Calculations on an O atom (bonded to 2 O, and to Ti of the surface) of intact adsorbed O3 on (111) surface of TiN with a full oxygen overlayer where the next nitrogen layer would lie and hydrogen on every third oxygen atom (adsorption density 1.08 nm⁻²) with PBEsol ΔSCF on r2SCAN+rVV10 geometries (remark: not checked against measurements; an idealized termination; at best metastable, as a reacted form is lower; a bond of the surface opens) yield a core-level O 1s binding-energy shift (relative to O bonded to 2 O in gaseous O3, after adding the adsorbate-free surface's work function) of -9.59 eV.
Calculations on polar orthorhombic (Pca21) Hf0.5Zr0.5O2 with Pb on 9.38% of the cation sites and compensating vacancies on 4.69% of the O sites (stress-free, one quasi-random Zr15Hf14Pb3O61 cell, single domain, axis 1 the long one and 3 along the polarization as counted from fluorite) with HSE06 (remark: not checked against measurements) yield a piezoelectric stress constant e33 of -1.67 C/m², a piezoelectric stress constant e31 of -1.88 C/m², a piezoelectric stress constant e32 of -2.48 C/m², a piezoelectric stress constant e15 of -0.48 C/m² and a piezoelectric stress constant e24 of 0.45 C/m².
Calculations on an In atom (bonded to 6 O at 2.12 to 2.45 Å) in amorphous In-Ga-O with In:Ga = 3:1 (non-defective cell, melt-quench realization 2) with LAK on r2SCAN geometries (remark: such values missed their lab check, which had only other elements; a learned potential made the glass) yield a C_Q (e²qQ/h) of ¹¹⁵In of -147 MHz.
Calculations on the etch step (*Ge)2(*GeH)GeH + N2O(g) → (*Ge)(*GeH)GeH-O-*Ge + N2(g) (N2O inserting O into the Ge-Ge back bond) on Ge(100)-(2×1), with one H on each dimer atom (1.28 nm² cell) with HSE06-D3(BJ)//r2SCAN+rVV10 (remark: not checked against measurements; other bonds change too) yield a net reaction energy including product desorption, relative to the separated reactants of -2.46 eV, a reaction energy before product desorption, relative to the separated reactants of -2.60 eV and an energy to desorb the gaseous product of 0.15 eV.